Computed values

Formula & System & Method & Remark & Saddle-point energy relative to the isolated neutral dangling bond, a gas-phase H$_{2}$ molecule and a hole at the top of the 4H-SiC valence band [eV] \\
\hline
a C dangling bond (backed by three Si, a C adatom over a second-layer C) near the interface of SiO2 on the polar faces of 4H-SiC & 0.5 Å into the amorphous SiO2 from interface 1, the Si face, (0001), of 4H-SiC against SiO2, total charge +1, reaction: among the atoms of C-H + H in a bond of the channel, a step that breaks C-H, Si-C and Si-H and forms C-Si and C-H & r²SCAN & one path at one site in one model; a more direct path may be much lower; the same calculation in HSE06 missed its lab check & -0.59 \\